DFT results

scalar-relativistic r²SCAN run on S + Xe system (two neutral atoms in free space), lowest electronic state found, spin-unrestricted finished: total spin squared ⟨S²⟩ at an interatomic distance of 1.2 Å = 0.00, total spin squared ⟨S²⟩ at an interatomic distance of 1.3 Å = 0.00, total spin squared ⟨S²⟩ at an interatomic distance of 1.4 Å = 0.00, total spin squared ⟨S²⟩ at an interatomic distance of 1.5 Å = 0.00, total spin squared ⟨S²⟩ at an interatomic distance of 1.6 Å = 0.00, total spin squared ⟨S²⟩ at an interatomic distance of 1.8 Å = 0.00
scalar-relativistic r²SCAN run on Kr + Lu system (two neutral atoms in free space), lowest electronic state found, spin-unrestricted finished: total spin squared ⟨S²⟩ at an interatomic distance of 0.35 Å = 0.75, total spin squared ⟨S²⟩ at an interatomic distance of 0.4 Å = 0.76, total spin squared ⟨S²⟩ at an interatomic distance of 0.45 Å = 0.75, total spin squared ⟨S²⟩ at an interatomic distance of 0.5 Å = 0.75, total spin squared ⟨S²⟩ at an interatomic distance of 0.6 Å = 0.75, total spin squared ⟨S²⟩ at an interatomic distance of 0.7 Å = 0.75
scalar-relativistic r²SCAN run on an isolated pair of neutral F and Rb atoms, lowest electronic state found, spin-unrestricted finished: total spin squared ⟨S²⟩ at an interatomic distance of 1 Å = 0.00, total spin squared ⟨S²⟩ at an interatomic distance of 1.1 Å = 0.00, total spin squared ⟨S²⟩ at an interatomic distance of 1.2 Å = 0.00, total spin squared ⟨S²⟩ at an interatomic distance of 1.3 Å = 0.00, total spin squared ⟨S²⟩ at an interatomic distance of 1.4 Å = 0.00, total spin squared ⟨S²⟩ at an interatomic distance of 1.5 Å = 0.00
scalar-relativistic r²SCAN run on Zr + Ag system (two neutral atoms in free space), lowest electronic state found, spin-unrestricted finished: total spin squared ⟨S²⟩ at an interatomic distance of 2.2 Å = 3.77, total spin squared ⟨S²⟩ at an interatomic distance of 2.4 Å = 3.77
scalar-relativistic r²SCAN run on an isolated pair of neutral N and W atoms, lowest electronic state found, spin-unrestricted finished: total spin squared ⟨S²⟩ at an interatomic distance of 0.5 Å = 0.75, total spin squared ⟨S²⟩ at an interatomic distance of 0.6 Å = 0.75, total spin squared ⟨S²⟩ at an interatomic distance of 0.7 Å = 0.83, total spin squared ⟨S²⟩ at an interatomic distance of 0.8 Å = 0.92, total spin squared ⟨S²⟩ at an interatomic distance of 0.9 Å = 3.76, total spin squared ⟨S²⟩ at an interatomic distance of 1 Å = 3.76
scalar-relativistic r²SCAN run on Ni + Cu system (two neutral atoms in free space), lowest electronic state found, spin-unrestricted finished: total spin squared ⟨S²⟩ at an interatomic distance of 2 Å = 0.81
scalar-relativistic r²SCAN run on C + Ni system (two neutral atoms in free space), lowest electronic state found, spin-unrestricted finished: total spin squared ⟨S²⟩ at an interatomic distance of 0.1 Å = 2.01, total spin squared ⟨S²⟩ at an interatomic distance of 0.125 Å = 2.02, total spin squared ⟨S²⟩ at an interatomic distance of 0.15 Å = 2.03, total spin squared ⟨S²⟩ at an interatomic distance of 0.2 Å = 2.04, total spin squared ⟨S²⟩ at an interatomic distance of 0.25 Å = 2.05, total spin squared ⟨S²⟩ at an interatomic distance of 0.3 Å = 2.04
scalar-relativistic r²SCAN run on Si + Sb system (two neutral atoms in free space), lowest electronic state found, spin-unrestricted finished: total spin squared ⟨S²⟩ at an interatomic distance of 0.25 Å = 0.75, total spin squared ⟨S²⟩ at an interatomic distance of 0.3 Å = 0.75, total spin squared ⟨S²⟩ at an interatomic distance of 0.35 Å = 0.75, total spin squared ⟨S²⟩ at an interatomic distance of 0.45 Å = 3.76, total spin squared ⟨S²⟩ at an interatomic distance of 0.5 Å = 0.77, total spin squared ⟨S²⟩ at an interatomic distance of 0.6 Å = 0.75
scalar-relativistic r²SCAN run on system of two uncharged Cs atoms in free space, lowest electronic state found, spin-unrestricted finished: total spin squared ⟨S²⟩ at an interatomic distance of 2.4 Å = 0.00, total spin squared ⟨S²⟩ at an interatomic distance of 2.6 Å = 0.00, total spin squared ⟨S²⟩ at an interatomic distance of 2.8 Å = 0.00, total spin squared ⟨S²⟩ at an interatomic distance of 3 Å = 0.00, total spin squared ⟨S²⟩ at an interatomic distance of 3.25 Å = 0.07, total spin squared ⟨S²⟩ at an interatomic distance of 3.5 Å = 0.17
scalar-relativistic r²SCAN run on Rb + Cs system (two neutral atoms in free space), lowest electronic state found, spin-unrestricted finished: total spin squared ⟨S²⟩ at an interatomic distance of 0.35 Å = 2.00, total spin squared ⟨S²⟩ at an interatomic distance of 0.4 Å = 2.01, total spin squared ⟨S²⟩ at an interatomic distance of 0.45 Å = 0.00, total spin squared ⟨S²⟩ at an interatomic distance of 0.5 Å = 2.01, total spin squared ⟨S²⟩ at an interatomic distance of 0.6 Å = 1.80, total spin squared ⟨S²⟩ at an interatomic distance of 0.7 Å = 0.00
scalar-relativistic r²SCAN run on As + Br system (two neutral atoms in free space), lowest electronic state found, spin-unrestricted finished: total spin squared ⟨S²⟩ at an interatomic distance of 2 Å = 2.01, total spin squared ⟨S²⟩ at an interatomic distance of 2.2 Å = 2.01
scalar-relativistic r²SCAN run on H + W system (two neutral atoms in free space), lowest electronic state found, spin-unrestricted finished: total spin squared ⟨S²⟩ at an interatomic distance of 0.3 Å = 8.78, total spin squared ⟨S²⟩ at an interatomic distance of 0.35 Å = 8.77, total spin squared ⟨S²⟩ at an interatomic distance of 0.4 Å = 8.76, total spin squared ⟨S²⟩ at an interatomic distance of 0.45 Å = 8.76, total spin squared ⟨S²⟩ at an interatomic distance of 0.5 Å = 8.76, total spin squared ⟨S²⟩ at an interatomic distance of 0.6 Å = 8.76
scalar-relativistic r²SCAN run on Ne + Se system (two neutral atoms in free space), lowest electronic state found, spin-unrestricted finished: total spin squared ⟨S²⟩ at an interatomic distance of 2.8 Å = 2.01, total spin squared ⟨S²⟩ at an interatomic distance of 3 Å = 2.01
scalar-relativistic r²SCAN run on C + Lu system (two neutral atoms in free space), lowest electronic state found, spin-unrestricted finished: total spin squared ⟨S²⟩ at an interatomic distance of 1.1 Å = 0.75, total spin squared ⟨S²⟩ at an interatomic distance of 1.2 Å = 0.75, total spin squared ⟨S²⟩ at an interatomic distance of 1.3 Å = 0.75, total spin squared ⟨S²⟩ at an interatomic distance of 1.4 Å = 0.76, total spin squared ⟨S²⟩ at an interatomic distance of 1.5 Å = 0.76, total spin squared ⟨S²⟩ at an interatomic distance of 1.6 Å = 0.76
scalar-relativistic r²SCAN run on Ge + La system (two neutral atoms in free space), lowest electronic state found, spin-unrestricted finished: total spin squared ⟨S²⟩ at an interatomic distance of 0.7 Å = 8.77, total spin squared ⟨S²⟩ at an interatomic distance of 0.8 Å = 0.78, total spin squared ⟨S²⟩ at an interatomic distance of 0.9 Å = 0.75, total spin squared ⟨S²⟩ at an interatomic distance of 1 Å = 0.76, total spin squared ⟨S²⟩ at an interatomic distance of 1.1 Å = 0.76, total spin squared ⟨S²⟩ at an interatomic distance of 1.2 Å = 0.76
scalar-relativistic r²SCAN run on an isolated pair of neutral H and Mo atoms, lowest electronic state found, spin-unrestricted finished: total spin squared ⟨S²⟩ at an interatomic distance of 0.6 Å = 8.75, total spin squared ⟨S²⟩ at an interatomic distance of 0.7 Å = 8.75, total spin squared ⟨S²⟩ at an interatomic distance of 0.8 Å = 8.75, total spin squared ⟨S²⟩ at an interatomic distance of 0.9 Å = 8.75, total spin squared ⟨S²⟩ at an interatomic distance of 1 Å = 8.75, total spin squared ⟨S²⟩ at an interatomic distance of 1.1 Å = 8.75
scalar-relativistic r²SCAN run on O + Cr system (two neutral atoms in free space), lowest electronic state found, spin-unrestricted finished: total spin squared ⟨S²⟩ at an interatomic distance of 0.9 Å = 2.00, total spin squared ⟨S²⟩ at an interatomic distance of 1 Å = 2.01, total spin squared ⟨S²⟩ at an interatomic distance of 1.1 Å = 2.01, total spin squared ⟨S²⟩ at an interatomic distance of 1.2 Å = 6.01, total spin squared ⟨S²⟩ at an interatomic distance of 1.3 Å = 6.02, total spin squared ⟨S²⟩ at an interatomic distance of 1.4 Å = 6.04
scalar-relativistic r²SCAN run on Ne + Al system (two neutral atoms in free space), lowest electronic state found, spin-unrestricted finished: total spin squared ⟨S²⟩ at an interatomic distance of 0.4 Å = 0.77, total spin squared ⟨S²⟩ at an interatomic distance of 0.45 Å = 0.77, total spin squared ⟨S²⟩ at an interatomic distance of 0.5 Å = 0.77, total spin squared ⟨S²⟩ at an interatomic distance of 0.6 Å = 0.77, total spin squared ⟨S²⟩ at an interatomic distance of 0.7 Å = 0.77, total spin squared ⟨S²⟩ at an interatomic distance of 0.8 Å = 0.77
scalar-relativistic r²SCAN run on Cl + Ge system (two neutral atoms in free space), lowest electronic state found, spin-unrestricted finished: total spin squared ⟨S²⟩ at an interatomic distance of 1.8 Å = 0.76, total spin squared ⟨S²⟩ at an interatomic distance of 2 Å = 0.76
scalar-relativistic r²SCAN run on Mo + Ir system (two neutral atoms in free space), lowest electronic state found, spin-unrestricted finished: total spin squared ⟨S²⟩ at an interatomic distance of 0.8 Å = 3.87, total spin squared ⟨S²⟩ at an interatomic distance of 0.9 Å = 3.80, total spin squared ⟨S²⟩ at an interatomic distance of 1 Å = 3.79, total spin squared ⟨S²⟩ at an interatomic distance of 1.1 Å = 3.78, total spin squared ⟨S²⟩ at an interatomic distance of 1.2 Å = 3.76, total spin squared ⟨S²⟩ at an interatomic distance of 1.3 Å = 3.76
scalar-relativistic r²SCAN run on Y + Tc system (two neutral atoms in free space), lowest electronic state found, spin-unrestricted finished: total spin squared ⟨S²⟩ at an interatomic distance of 0.3 Å = 0.00, total spin squared ⟨S²⟩ at an interatomic distance of 0.35 Å = 2.00, total spin squared ⟨S²⟩ at an interatomic distance of 0.4 Å = 1.00, total spin squared ⟨S²⟩ at an interatomic distance of 0.45 Å = 0.73, total spin squared ⟨S²⟩ at an interatomic distance of 0.5 Å = 0.73, total spin squared ⟨S²⟩ at an interatomic distance of 0.6 Å = 0.18
scalar-relativistic r²SCAN run on Li + Mo system (two neutral atoms in free space), lowest electronic state found, spin-unrestricted finished: total spin squared ⟨S²⟩ at an interatomic distance of 0.35 Å = 3.75, total spin squared ⟨S²⟩ at an interatomic distance of 0.4 Å = 3.75, total spin squared ⟨S²⟩ at an interatomic distance of 0.45 Å = 3.75, total spin squared ⟨S²⟩ at an interatomic distance of 0.5 Å = 3.75, total spin squared ⟨S²⟩ at an interatomic distance of 0.6 Å = 0.76, total spin squared ⟨S²⟩ at an interatomic distance of 0.7 Å = 0.76
scalar-relativistic r²SCAN run on He + La system (two neutral atoms in free space), lowest electronic state found, spin-unrestricted finished: total spin squared ⟨S²⟩ at an interatomic distance of 0.8 Å = 3.76, total spin squared ⟨S²⟩ at an interatomic distance of 0.9 Å = 3.76, total spin squared ⟨S²⟩ at an interatomic distance of 1 Å = 3.76, total spin squared ⟨S²⟩ at an interatomic distance of 1.1 Å = 3.76, total spin squared ⟨S²⟩ at an interatomic distance of 1.2 Å = 3.76, total spin squared ⟨S²⟩ at an interatomic distance of 1.3 Å = 3.76
scalar-relativistic r²SCAN run on Co + Au system (two neutral atoms in free space), lowest electronic state found, spin-unrestricted finished: total spin squared ⟨S²⟩ at an interatomic distance of 0.35 Å = 0.00, total spin squared ⟨S²⟩ at an interatomic distance of 0.4 Å = 0.00, total spin squared ⟨S²⟩ at an interatomic distance of 0.45 Å = 0.00, total spin squared ⟨S²⟩ at an interatomic distance of 0.5 Å = 0.07, total spin squared ⟨S²⟩ at an interatomic distance of 0.6 Å = 0.00, total spin squared ⟨S²⟩ at an interatomic distance of 0.7 Å = 0.00